DFT results

N vacancy near the interface of Si<sub>3</sub>N<sub>4</sub> deposited on the polar faces of Al<sub>0.25</sub>Ga<sub>0.75</sub>N, interface 2 between Al<sub>0.25</sub>Ga<sub>0.75</sub>N (N face, (000-1)) and amorphous Si<sub>3</sub>N<sub>4</sub>, 1.8 Å into the Si<sub>3</sub>N<sub>4</sub>, 3 Si nearest neighbours
functional: r²SCAN
remark: one site in one model; the same calculation in HSE06 missed its lab check
E(+2/+1) − E<sub>V</sub>, with E<sub>V</sub> of Al<sub>0.25</sub>Ga<sub>0.75</sub>N: 1.33 eV

O vacancy close to the Al<sub>0.25</sub>Ga<sub>0.75</sub>N(0001)/Al<sub>2</sub>O<sub>3</sub> interface, 0.8 Å into amorphous Al<sub>2</sub>O<sub>3</sub> from interface 1, Ga face (0001) of Al<sub>0.25</sub>Ga<sub>0.75</sub>N against Al<sub>2</sub>O<sub>3</sub>, site bonded to 2 Al + 1 Ga
functional: TASK
remark: one site in one model; a nearby site is lower; a lower state of another sort isn't counted; a lower structure may be missing; the same calculation in HSE06 missed its lab check
E(+2/0) − E<sub>V</sub>, with E<sub>V</sub> of Al<sub>0.25</sub>Ga<sub>0.75</sub>N: 1.86 eV